Simulation summary

| Compound | Symmetry | Method | Calculated band-gap energy [eV] |
|---|---|---|---|
| Ag<sub>5</sub>Hg<sub>2</sub>Cl<sub>9</sub> | I4/mmm | HSE06 | 1.60 |